{"compound": "orthorhombic TaScLa2O7", "space_group": "No. 74", "system": "for T = 300 K", "method": "r2SCAN", "κ_L along a [W/m·K]": 2.0, "lattice thermal conductivity along the b axis [W/m·K]": 2.1, "lattice thermal conductivity κ_l in the c direction [W/m·K]": 1.6}